Calculated properties

Task: estimate the rev-vdW-DF2 result for a lone osmium adatom on monolayer MoTe2 (remark: the same calculation in r2SCAN+rVV10 missed its lab check on barriers; the adatom is metastable, as it's lower once it enters or rearranges the surface).
Answer: hopping diffusion barrier E_hop along the lowest-barrier direction 1.393 eV

Q: What does LAK on r2SCAN geometries give for a Ga atom (bonded to 5 O; to 4 O without the defect; 3.75 Å from the defect) at an O vacancy (charge +2; the missing O was bonded to 2 Ga and 1 Zn; nearest metals Ga at 1.9 Å, Ga at 2.0 Å, Zn at 2.0 Å, Zn at 3.2 Å and Ga at 3.3 Å) in gallium zinc oxide (amorphous, 2 Ga per 1 Zn) (remark: such values missed their lab check; a learned potential made the glass; includes a lasting rearrangement of the glass; the sign means little, as η is near 1)?
A: The C_Q(⁷¹Ga) is 13.6 MHz.

Q: What does harmonic transition-state theory on r2SCAN+rVV10//rev-vdW-DF2 give for the reaction Ir(C2H4)2(acac)* → Ir(C2H4)2* + acac* on Ir(111) precovered with 6.2 CH3 per nm² (1.61 nm² cell, acac: acetylacetonate) (remark: the same calculation in rev-vdW-DF2 missed its lab check on clean surfaces' barriers; may be too fast, as any rise to the separated fragments isn't counted)?
A: The log₁₀ of the forward rate constant kf (s⁻¹) at 200 °C is 1.0, the log₁₀ of the forward rate constant kf (s⁻¹) at 300 °C is 2.6, the log₁₀ of the forward rate constant kf (s⁻¹) at 400 °C is 3.6 and the log₁₀ of the reaction probability per gas-surface collision at 300 °C, without blocking by the layer is -8.7.

Task: estimate the r2SCAN on HSE06 geometries result for Mn substituting for B in c-BN (charge 0, spin 2, about D2d symmetry, nucleus: Mn with 4 N at 1.81 to 1.82 Å, part of the defect and with the most spin) (remark: the ground state is unsure).
Answer: spin density integrated over the atom's Voronoi cell 3.415 electrons

Task: estimate the rev-vdW-DF2 result for Al(CH3)2Cp adsorbed on Al-terminated Ni2Al3(10-11) (remark: an adsorbate's ring lies on the surface, and has nearly left its metal).
Answer: nearest-neighbour distance from adsorbate Al to surface Al 2.74 Å, smallest bond length between C of the adsorbate and Al of the surface 2.05 Å, r_max(Al–C), adsorbate-internal bonds 2.20 Å and maximum C–C bond distance in the adsorbate 1.55 Å

Q: What does PBEsol + Landauer transport give for Ru substituting for Al at the Σ5 (310)[001] symmetric tilt grain boundary in L12 Al3Sc (1.89 solute atoms per nm²) (remark: the same calculation in r2SCAN missed its lab check on pure metals' clean boundaries; may not be converged)?
A: The solute-induced increase in specific grain boundary resistance is -0.11 fΩ m², the area-normalized resistance is 1.65 fΩ m², the ⟨R⟩, average electron reflection probability is 48.9 % and the area-normalized Landauer conductance is 0.2969 ×10¹⁵ S/m².

Q: What does DD-PBE0 on HSE06 geometries give for Pb substituting for Si in α-quartz SiO2 (charge -1, spin 1/2, about C1 symmetry, nucleus: O with 2 Si at 1.59 to 1.60 Å, 4.52 Å from the atom with the most spin)?
A: The isotropic ¹⁷O hyperfine constant A_iso is -7.88 MHz, the uniaxial hyperfine constant b of the oxygen-17 nucleus (A∥ = a + 2b) is -1.39 MHz, the ¹⁷O nuclear quadrupole coupling e²Qq/h is -5.26 MHz and the spin density integrated over the atom's Voronoi cell is 0.008 electrons.

Task: estimate the r2SCAN+rVV10 result for the etch step *ZnF + *O + HF(g) + HF(g) → *ZnF-F + *O-H + HF(g), where F is shared with Zn and Zn (HF splitting its H-F bond over ZnF and O, with a second HF as the proton's relay) on wurtzite-phase ZnO(10-10) after fluorination, at 11.9 F per nm² (before the step the site Zn has bonds of 1.88, 1.93 and 1.99 (to O) and 2.05 Å (to F), 1.34 nm² slab cell) (remark: the saddle covers only a later part of the step; the saddle may be that of another motion; the surface is metastable, as it has a lower form).
Answer: Zn-F distance at the transition state (a bond that the reaction forms) 2.64 Å, F-H distance at the transition state (a bond that the reaction forms) 1.31 Å, O-H distance at the transition state (a bond that the reaction forms) 1.00 Å, F-H bond length at the saddle point, shorter of two broken bonds 1.02 Å and F-H bond length at the saddle point, longer of two broken bonds 1.55 Å

Q: What does r2SCAN on r2SCAN+rVV10 geometries give for the reaction Si-O + H2 → Si-H + H-O of one molecule with one Si-O bond in Si30B8O72 glass (a borosilicate with cation ratio B:Si = 4:15) (at the bond with the lowest TS energy found) (remark: barely checked against measurements; the glass is a bond-switching model; probably about 0.2 eV too low, to judge by coupled cluster on molecules)?
A: The Ea (from the molecule's lowest state next to the bond) is 2.03 eV.

Q: What does DD-PBE0 on r2SCAN geometries give for an Mo atom inserted into amorphous ZrSiO4 (q = +5, EF = Eg/2 above the VBM, average of the lowest-energy sites of all cells) (remark: not checked against measurements; a learned potential made the glass)?
A: The solution energy relative to a free Mo atom is -4.00 eV.

Q: What does r2SCAN-D4//ωB97X-D3(BJ) give for gaseous Co(iPr-amd)2 (name: bis(N,N'-diisopropylacetamidinato)cobalt) (remark: not checked against measurements; the double hybrid and the other functionals disagree; the ion is at best metastable)?
A: The adiabatic EA is 0.08 eV and the VDE of the anion is 0.78 eV.

Task: estimate the HSE06 result for interstitial O near the interface of amorphous Al2O3 on amorphous In3GaZn2O8 (3.4 Å into the amorphous In3GaZn2O8 from interface 2, bonded to 1 In + 1 O + 1 Zn at charge 0, bonded to 1 In + 2 Zn at charge -2) (remark: one site in one model; the defect moves or rebonds away from this site; its depth differs with its charge).
Answer: net spin magnetic moment in charge state -2 0.00 μB, distance from the O atom to its nearest bonded neighbor, Zn, in the -2 charge state 1.957 Å and IAO charge on the oxygen atom (q = -2) -1.12 e

Q: What does r2SCAN give for an O vacancy with added 2 H near the interface of orthorhombic Hf0.5Zr0.5O2(100) on amorphous SiO2 (5.7 Å into the amorphous SiO2 from interface 1) (remark: one site in one model; a metastable level in HSE06; the same calculation in HSE06 missed its lab check)?
A: The E(+1/0) − Ev, orthorhombic Hf0.5Zr0.5O2 is 0.32 eV.

Task: estimate the ωB97M-V//r2SCAN+rVV10 result for the reaction C3H8(g) → CH(CH3)2* + H* (dissociative adsorption; CH(CH3)2 goes to the Ga atom and H to the N atom) at two top atoms that face each other across a trough (bare Ga and bare N) on clean GaN(10-10) surface (1.32 nm² simulation cell) (remark: r2SCAN+rVV10 missed its lab check on barriers).
Answer: activation barrier relative to the adsorbed state 0.96 eV, ETS − E(separated reactants) 0.44 eV, reverse reaction barrier 1.62 eV and max(Ej − Ei) over all states i and later states j of the reaction path 0.96 eV

Task: estimate the rev-vdW-DF2 result for an ordered monolayer of the carboxylic acid C7HF5O2 (R-COOH → RCOO* + ½ H2, R = pentafluorophenyl) on bare Cu(100) (3.94 molecules per nm², 2 per cell) (remark: this kind of calculation missed its lab check; such changes were mostly too negative).
Answer: work function change upon coating 0.57 eV

Q: What does r2SCAN with half a core hole give for an O atom (neighbours Zn at 1.96 Å (which has 4 O), In at 2.12 Å (5 O), In at 2.20 Å (6 O), In at 2.24 Å (5 O)) in amorphous In-Ga-Zn oxide (In:Ga:Zn = 4:1:1) (defect-free, quenched sample 5, rearranged to a lower form, 1 eV broadening, energy scale calibrated to ZnO's measured peak) (remark: not checked against measurements; a learned potential made the glass)?
A: The O K-edge absorption cross section at the 1st of 2 peaks is 1.50 Mb and the O K-edge XANES peak height (absolute cross section, 2nd of 2 peaks) is 0.75 Mb.

Q: What does rev-vdW-DF2 give for ring adsorbate cyclo[CH2CH2CH2CH2CH2CH2CHCH] on θ-CuAl2(101) (Al/Cu-terminated)?
A: The maximum C–C bond distance in the adsorbate is 1.55 Å.

Task: estimate the HSE06 (relaxed in HSE06) result for fluorine interstitial (F_i) in amorphous Ga-Zn oxide with Ga:Zn = 1:2 (site where it relaxes to a fluoride ion in the -1 charge state, d(F–Zn) = 2.06, 2.12, 2.12 Å, EF = EC, μ_F = ½E(F2)) (remark: a learned potential made the glass; not checked against measurements; one site in one model).
Answer: E_f (q = -1) -3.69 eV

Q: What does PBEsol ΔSCF on r2SCAN+rVV10 geometries give for an N atom (bonded to N, and to Co of the surface) of intact adsorbed N2 on bare Co(0001) (coverage 1.19 per nm²)?
A: The BE(N 1s) relative to the Fermi edge with single-line experimental calibration is 400.24 eV.

Q: What does r2SCAN molecular dynamics give for a PKA on the Sb sublattice of Sb2Te3 (tetradymite structure, PKA bonded to 6 Te, 140-atom supercell at 0 K, r2SCAN+rVV10 lattice, recoil along [-1 0.13 0.87 0.07], 18° from the nearest bond direction, impact parameter 0.9 Å with the Te atom 2.8 Å ahead, single trajectory at 32.6 eV recoil energy)?
A: The instantaneous KE of the primary recoil (t = 7.58 fs) is 31.59 eV, the instantaneous KE of the primary recoil (t = 10.78 fs) is 29.97 eV, the instantaneous KE of the primary recoil (t = 15.81 fs) is 24.51 eV, the instantaneous KE of the primary recoil (t = 23.96 fs) is 11.62 eV, the instantaneous KE of the primary recoil (t = 33.9 fs) is 8.10 eV and the instantaneous KE of the primary recoil (t = 50.28 fs) is 6.06 eV.

Q: What does PBEsol on r2SCAN geometries give for vacancy-mediated Ge diffusion in hexagonal Ta2AlC in P63/mmc (on the Al sublattice, in a pair with one Al vacancy) (remark: not checked against measurements)?
A: The solute–vacancy binding enthalpy at 0 K (positive when the pair is bound) is 0.22 eV.

Task: estimate the HSE06 result for interstitial vanadium in zinc blende Si0.5Ge0.5 (an ordered alloy, charge 0, spin 1/2, about C3v symmetry, nucleus: Si with 4 Ge at 2.40 Å, 8.21 Å from the atom with the most spin, mean of 6 alike) (remark: the ground state is unsure).
Answer: spin density integrated over the atom's Voronoi cell -0.003 electrons, l = 0 projected spin population in the atom's PAW sphere -0.001 electrons and spin-up minus spin-down p occupation in the atom's PAW sphere -0.001 electrons

Q: What does PBE0-D3(BJ)//ωB97X-D3(BJ) give for the gas-phase dissociative electron attachment e⁻ + MoCl4(thf)2 → MoCl4(thf)⁻ + THF (thf: tetrahydrofuran) (remark: not checked against measurements)?
A: The thermochemical onset at 0 K is -1.79 eV.

Q: What does r2SCAN give for a Zn atom (bonded to 4 O; 3.75 Å from the defect) at interstitial H (charge +1; as a hydroxyl; nearest metals Zn at 2.3 Å, Zn at 2.5 Å, Zn at 2.5 Å, Zn at 2.6 Å and Ga at 2.8 Å) in amorphous multicomponent oxide with In, Ga and Zn cations in a mole ratio of 2:1:3 (remark: such values missed their lab check; a learned potential made the glass)?
A: The zinc-67 quadrupolar coupling C_Q is -18.3 MHz and the asymmetry parameter η of the electric field gradient tensor is 0.61.